Q: What does r2SCAN+SOC give for neutral interstitial C in hexagonal Al3 Th1 (P6<sub>3</sub>/mmc) (24-atom simulation cell)?
A: The density of states within about 0.4 eV of the Fermi energy is 0.426 states/eV per atom.

Q: What does WC give for Al at the Sn position (next to 3 Ge and 1 Sn) in trigonal Ge2 Si1 Sn3 (P3m1) (1 of 12 replaced)?
A: The density of states within about 0.4 eV of the Fermi energy is 0.140 states/eV per atom.

Q: What does LDA give for hexagonal Al1 Zn3 (P6<sub>3</sub>/mmc)?
A: The density of states within about 0.4 eV of the Fermi energy is 0.307 states/eV per atom.

Q: What does PBEsol give for orthorhombic Mo1 N4 Ta1 W2 (Amm2)?
A: The density of states within about 0.4 eV of the Fermi energy is 0.424 states/eV per atom.

Q: What does PBE give for Sb at the Si position (next to 1 Pd, 5 Pt and 2 Si) in monoclinic Ge1 Pd1 Pt3 Si3 (Pm) (1 of 12 replaced)?
A: The density of states within about 0.4 eV of the Fermi energy is 0.274 states/eV per atom.

Q: What does r2SCAN+D3(BJ)-ATM give for a neutral Te-on-In antisite (6-fold site) in cubic In3 Te4 (Fd-3m) (28-atom simulation cell)?
A: The density of states within about 0.4 eV of the Fermi energy is 0.410 states/eV per atom.

Q: What does PBE give for rhombohedral As1 Ga2 N1 (R3m)?
A: The density of states within about 0.4 eV of the Fermi energy is 0.148 states/eV per atom.

Task: estimate the LDA result for a neutral vacant Al site (site 2 of 3) in monoclinic zirconium trialuminide (C2/m) (32-atom simulation cell).
Answer: density of states within about 0.4 eV of the Fermi energy 0.319 states/eV per atom

Task: estimate the PBEsol result for tetragonal ordered W<sub>0.25</sub>Mo<sub>0.75</sub> (P4/mmm) (biaxially strained by +1.5% in the (001) plane).
Answer: density of states within about 0.4 eV of the Fermi energy 0.601 states/eV per atom

Q: What does LDA give for Nb at the Zr position (site 2 of 3) in trigonal Hf1 N3 Zr2 (P-3m1) (with 25% niobium)?
A: The density of states within about 0.4 eV of the Fermi energy is 0.326 states/eV per atom.

Q: What does r2SCAN give for W at the Hf position in trigonal C1 Hf1 N2 Ti2 (P3m1) (1 of 4 replaced)?
A: The density of states within about 0.4 eV of the Fermi energy is 0.359 states/eV per atom.

Q: What does MS2 give for Ga substituting for Sn (next to 2 C) in Sn2Si2CGe3 (Pmm2) (25% Ga)?
A: The density of states within about 0.4 eV of the Fermi energy is 0.148 states/eV per atom.